Simulation summary

When trigonal TiSnSi2O8 (P3) (P3 order with 100% unlike pairs) is calculated with MACE-MPA-0 (machine-learned potential), the total energy with respect to the P3 configuration with 25% unlike-atom pairs is -11.24 meV per atom.